Simulation summary

monoclinic HfO₂ [P2₁/c], complex formed by a substitutional S impurity at the O site and a substitutional S impurity at the O site, charge +1, spin 1/2, on the O site with 3 Hf at a mean 2.08 Å and the O site with 3 Hf at a mean 2.08 Å, about C1 symmetry, nucleus: O with 3 Hf at 2.08 to 2.12 Å, 2.6 Å from the atom with the most spin | PBEsol on HSE06 geometries (remark: this charge is never the stable one) | isotropic ¹⁷O hyperfine constant A_iso: -12.8 MHz | ¹⁷O anisotropic HFCC A_aniso (A∥ = A_iso + 2A_aniso): -6.96 MHz | oxygen-17 quadrupole coupling constant (QCC): -0.93 MHz | spin-up minus spin-down electron count in the atom's Voronoi cell: 0.046 electrons
2H-MoTe₂ [P6₃/mmc], interstitial H atom | r2SCAN+rVV10 with HSE06 band edges | trap level Et − Ev (+1/0): 0.99 eV | trap depth Ec − Et (+1/0): 0.20 eV
monoclinic ZrO2 [P21/c], Ta on Zr's site next to Y on Zr's site, charge 0, atom: Ta with 7 O at 1.91 to 2.22 Å, part of the defect | r2SCAN ΔSCF (remark: such values missed their lab check, which had only other elements; the frozen core may make Ta's shifts 10 to 20% too large) | Ta 4f BE shift referenced to the tantalum-on-zirconium defect with charge +1: -0.25 eV | initial-state component of the Ta 4f XPS chemical shift, referenced to tantalum substituting for zirconium in the +1 charge state: -0.27 eV | Ta 4f XPS shift due to final-state effects (referenced to tantalum substituting for zirconium in the +1 charge state): 0.02 eV
α-Al₂O₃(0001) after chlorination, with 5.1 terminal Cl/nm² and 5.1 bridging OH/nm², reaction O-H* + SiCl4 → O-SiCl3* + HCl (first ligand exchange), simulation box cross-sectional area: 1.37 nm2 | r2SCAN+rVV10 (remark: not checked against measurements) | adsorption energy E_ads of the reactant (negative = exothermic): -0.24 eV | reaction energy with reactants and products at infinite separation: 1.91 eV | E_rxn at the preferred site among those considered (non-interacting reactants to non-interacting products): 1.81 eV | ΔE (separated reactants → adsorbed products, before desorption): 1.74 eV | gaseous product desorption energy: 0.16 eV
rutile GeO2 (P42/mnm) with a 4.17% Ce fraction on the Ge sublattice (1.5×10²¹ cm⁻³), neutral dopants in periodic images, cell of undoped host at r2SCAN, D_2h, no SOC | r2SCAN meta-GGA (remark: not checked against measurements; another form is close in energy, and other methods may prefer it) | electron–dopant scattering potential (rms matrix element × cell volume) for states 0.73 Å⁻¹ apart and 1.54 eV from the band edge: 6 eV Å³
bare Si(111), with adatoms and rest atoms (2×2), etch step CHF3(g) → CF2 (on 2 Si) + F (on 1 Si) + H (on 1 Si), with the surface's Si-Si parted (CHF3 breaking its C-F bond), 1.54 nm² cell | HSE06-D3(BJ)//r2SCAN+rVV10 (remark: not checked against measurements) | E_ads before reaction (negative = bound): -0.26 eV | reaction energy referenced to the separated reactants: -2.85 eV
interstitial C near the interface of SiO2 on the polar faces of 4H-SiC (model 3), 5.0 Å into the amorphous SiO2 from interface 2, the C face, (000-1), of 4H-SiC against SiO2, bonded to 1 O + 1 Si at charge +2, bonded to 1 O + 2 Si at charge -2 | HISS (remark: one site in one model; shallow levels aren't counted; includes a wider rearrangement of the stack) | favored charge state with the Fermi energy at the 4H-SiC VBM: 2 e | stable charge state at the CBM of 4H-SiC: 0.00 e
CH₂CH₂OH* on tmm-precovered Ru(0001) (2.9 tmm/nm²), 1.02 nm² cell, tmm: trimethylenemethane | RPBE//rev-vdW-DF2 (remark: the same calculation in rev-vdW-DF2 missed its lab check on clean surfaces) | formation energy (gas-phase references: CH₄, H₂O, H₂): 4.19 eV | adsorption energy relative to that on the clean surface (positive = destabilized): 1.68 eV